Calculated properties

ordered Cd$_{0.5}$Zn$_{0.5}$Te$_{0.75}$Se$_{0.25}$ (space group R3m) was studied in Stillinger-Weber (force field), where its average volume per atom equals 29.6 Å3/atom.
Sb2SeSTe (space group Pm) was studied in LDA, where its average volume per atom equals 26.9 Å3/atom.
Ga$_{3}$LiNa$_{2}$S$_{3}$Se$_{3}$ (space group P31m) was studied in MACE-MPA-0 (machine-learned potential), where its average volume per atom equals 20.0 Å3/atom.
Within PET-OMat-S (machine-learned potential), GaAlP2 (space group Pmc21) is found to have an average volume per atom of 20.9 Å3/atom.